First-principles data

formula & system & functional & remark & result \\
\hline
wurtzite Al0.75Sc0.25N with Ga on 16.7% of the cation sites & (0001) film at 0% biaxial strain, one quasi-random Al28Sc12Ga8N48 cell & r2SCAN+rVV10 & - & average Born effective charge of Al perpendicular to the c axis 2.61 e; mean Z*$_{33}$ of Al (3 ∥ c) 2.72 e; average Born effective charge of Ga perpendicular to the c axis 2.65 e; mean Z*$_{33}$ of Ga (3 ∥ c) 2.78 e; average Born effective charge of Sc perpendicular to the c axis 3.00 e; mean Z*$_{33}$ of Sc (3 ∥ c) 3.26 e \\
the reaction RuO(CH2CHCHCH2)* → RuO* + CH2CHCHCH2* on Ru(0001) & - & r2SCAN+rVV10//rev-vdW-DF2 & the same calculation in rev-vdW-DF2 missed its lab check & E$_{a}$ from the adsorbed reactant 0.71 eV \\
α-arsenic selenide & F$_{i}$ center, under the most favourable growth conditions for the dopant, Δμ_F = -2.95 eV relative to the elemental phase & r2SCAN+rVV10 with HSE06 band edges & a lower state may be missing; the defect may not keep this charge in a larger cell; not checked against measurements & E$_{f}$(q = +2, E$_{F}$ = E$_{VBM}$) 1.09 eV \\
non-crystalline In–Ga–Zn oxide with [In]:[Ga]:[Zn] = 4:1:1 & In atom (bonded to 6 O; 2.73 Å from the defect) at interstitial H (charge -1; as a hydroxyl; nearest metals Ga at 2.5 Å, Zn at 2.7 Å, In at 2.7 Å, Zn at 3.1 Å and In at 3.2 Å) & HSE06 on r2SCAN geometries & such values missed their lab check, which had only other elements; a learned potential made the glass; it may ionize in a larger cell; metals trap two of the electrons, and in HSE06 such forms are almost never as stable as charge +1 & ¹¹⁵In nuclear quadrupole coupling constant (C_Q) -282 MHz \\